Computed values

Calculations on AlGa₂ScN₄ (Amm2) (+1.5% strain applied along the [100] axis) with HSE06 yield a calculated band gap of 3.6 eV. Calculations on zinc gallate spinel (-1.5% strain applied along the [111] axis) with r²SCAN+D3(BJ)-ATM yield a static dielectric constant of 10. In experiments on ZnGa2O4 (spinel, Fd-3m), the static permittivity is 9.8 (at 9 GHz, depends on ceramic density). Calculations on ordered Sn₀.₅Si₀.₅O₂ (Cmmm) (pressurized to 10 GPa) with GW (G0W0 from HSE06) yield a calculated smallest direct gap of 5.677 eV. With LDA, we obtain for Al₆Si₅ (R3̄c) a mean electron effective mass of 0.25 electron masses. Calculations on MgRhZn (Amm2) (+3% biaxial strain in the (100) plane) with r²SCAN yield a lattice constant a of 4.175 Å, a lattice constant b of 3.187 Å, a lattice constant c of 13.65 Å, a density of 7.043 g/cm³, a mean distance to the nearest neighbour of 2.669 Å and a shortest distance from Zn to its first shell of neighbours of 2.653 Å. With PBEsol, we obtain for CuNiRhZr (Pmmm) a density of states within about 0.2 eV of the Fermi level of 0.312 states/eV per atom and a mean Fermi velocity of 2.912 10⁵ m/s. With HSE06, we obtain for Al₅C₃N (P6₃mc) (+2% isotropic strain within the (0001) plane) a calculated smallest direct gap of 2.513 eV. With HSE06, we obtain for Sn₂CuAu₂Co (Immm) (-0.75% strain applied along the [100] axis) (remark: not the ground state) a density of states within about 0.2 eV of the Fermi level of 0.307 states/eV per atom, a spin polarisation near the Fermi level of -15.17 % and a largest spin moment on one atom of 2.043 μB. Calculations on In₂YLa₃Se₃S₃ (Cm) with r²SCAN+SOC yield a volume of 28 Å³ per atom. With PET-OMAD-S (machine-learned potential), we obtain for SnZr₆Mg (P6̄m2) a formation energy of -0.2 eV per atom. With HSE06, we obtain for Co2PdNi2 (C2/m) a net magnetic moment of 1.2 μB per atom. Calculations on Pt₃Zr₃GeSi₂ (Imm2) with r²SCAN yield a formation energy of -1.1 eV per atom.